DFT results

crystal & space group & system & functional & remark & result \\
\hline
HfC & Fm-3m & Hf migration by the vacancy mechanism, self-diffusion & PBEsol on r2SCAN geometries & not checked against measurements; a lower path may be missing; activation energies built on it missed their lab check & 3D migration barrier 4.83 eV \\
NbSi2 & P6222 & Co diffusing by the vacancy mechanism, on Nb's site, paired with a vacancy of Nb & optB86b-vdW on r2SCAN geometries & not checked against measurements; an upper bound; activation energies built on it missed their lab check & migration energy along [001] 4.51 eV; E_m (3D), upper bound 4.62 eV; maximum saddle-point energy of the dopant-moving jumps, with the lowest dopant–vacancy pair as zero 3.21 eV \\
diffusion of the pair of substitutional W and a vacancy on Al sites along the Σ5 (310)[001] symmetric tilt grain boundary in CsCl-type IrAl & - & - & r2SCAN & not checked against measurements & migration energy along [1-30] 5.47 eV \\
Mo3Al & Pm-3n & Na diffusing by the vacancy mechanism, on Mo's site, paired with a vacancy of Mo & PBEsol on r2SCAN geometries & not checked against measurements; an upper bound; activation energies built on it missed their lab check & migration energy along [010] 4.00 eV; E_m (3D), upper bound 4.61 eV; maximum saddle-point energy of the dopant-moving jumps, with the lowest dopant–vacancy pair as zero 2.13 eV \\
Ti2AlC & P63/mmc & Be diffusing by the vacancy mechanism, on Al's site, paired with a vacancy of Al & RPBE on r2SCAN geometries & not checked against measurements; activation energies built on it missed their lab check & migration barrier within the (001) plane 0.83 eV; maximum saddle-point energy of the dopant-moving jumps, with the lowest dopant–vacancy pair as zero 0.57 eV \\
zinc-blende InP & - & Sb hopping between interstitial positions, path: the lowest for long-range travel, charge +3 & PBEsol & - & migration energy barrier 0.91 eV \\
NiAl & Pm-3m & Bi diffusing by the vacancy mechanism, starting from Bi on Ni's site and a vacancy of Ni, whose lowest pair has Bi moved to Al's site & PBEsol on r2SCAN geometries & not checked against measurements; an upper bound; activation energies built on it missed their lab check & 3D migration barrier 2.46 eV; maximum saddle-point energy of the dopant-moving jumps, with the lowest dopant–vacancy pair as zero 1.14 eV \\
diffusion of the pair of substitutional Cl and a vacancy on Al sites along the Σ5 (310)[001] symmetric tilt grain boundary in CsCl-type RhAl & - & - & PBEsol & not checked against measurements & migration energy along [001] 1.73 eV; migration energy along [1-30] 4.80 eV; excess migration barrier over bulk for the easiest direction -0.42 eV; migration barrier in the easiest direction minus the bulk's, plus the segregation energy -2.90 eV \\
ZrSi2 & Cmcm & K diffusing by the vacancy mechanism, on Si's site, paired with a vacancy of Si, axes c < a < b & RPBE on r2SCAN geometries & not checked against measurements; activation energies built on it missed their lab check & migration energy along [100] 1.73 eV; upper-bound migration barrier for diffusion in the (010) plane 1.77 eV; E_m (3D), upper bound 3.03 eV; maximum saddle-point energy of the dopant-moving jumps, with the lowest dopant–vacancy pair as zero 1.73 eV \\
TaN & P-6m2 & Cd diffusing by the vacancy mechanism, on Ta's site, paired with a vacancy of Ta & r2SCAN & not checked against measurements; activation energies built on it missed their lab check & migration barrier within the (001) plane 3.84 eV; E_m (3D), upper bound 4.49 eV; maximum saddle-point energy of the dopant-moving jumps, with the lowest dopant–vacancy pair as zero 1.48 eV \\
Mo3Si & Pm-3n & Be migration by the vacancy mechanism, on Mo's site, paired with a vacancy of Mo & RPBE on r2SCAN geometries & not checked against measurements; an upper bound; activation energies built on it missed their lab check & 3D migration barrier 1.32 eV; maximum saddle-point energy of the dopant-moving jumps, with the lowest dopant–vacancy pair as zero 0.39 eV \\
OsAl & Pm-3m & Ta diffusing by the vacancy mechanism, on Al's site, paired with a vacancy of Al & r2SCAN & not checked against measurements; activation energies built on it missed their lab check & 3D migration barrier 5.22 eV; maximum saddle-point energy of the dopant-moving jumps, with the lowest dopant–vacancy pair as zero 5.22 eV \\
ScAl & Pm-3m & Mn diffusing by the vacancy mechanism, on Sc's site, paired with a vacancy of Sc & RPBE on r2SCAN geometries & not checked against measurements; the whole cell distorts, so it may depend on the cell's size; an upper bound; activation energies built on it missed their lab check & 3D migration barrier 1.47 eV; maximum saddle-point energy of the dopant-moving jumps, with the lowest dopant–vacancy pair as zero 1.31 eV \\
MoC & P-6m2 & Ge diffusing by the vacancy mechanism, on C's site, paired with a vacancy of C & RPBE on r2SCAN geometries & not checked against measurements; activation energies built on it missed their lab check & migration barrier within the (001) plane 2.58 eV; E_m (3D), upper bound 4.75 eV; maximum saddle-point energy of the dopant-moving jumps, with the lowest dopant–vacancy pair as zero 2.32 eV \\
theta-Al2O3 & - & Ca hopping between interstitial positions, path: the lowest for long-range travel along one line, charge +2 & PBEsol & not checked against measurements & migration energy barrier 0.79 eV; volume of migration, defined as +∂E_m/∂p 3.6 Å3; slope of migration energy vs. tensile biaxial strain in the (001) plane -159 meV/%; strain derivative of the migration barrier for uniaxial stress along [100] (tensile strain positive) -126 meV/% \\
diffusion of the interstitial N along the Σ5 (310)[001] symmetric tilt grain boundary in θ-CuAl2 & - & - & r2SCAN & not checked against measurements & migration energy along [001] 1.33 eV; migration energy along [1-30] 2.59 eV; excess migration barrier over bulk for the easiest direction -0.44 eV; migration barrier in the easiest direction minus the bulk's, plus the segregation energy -0.60 eV \\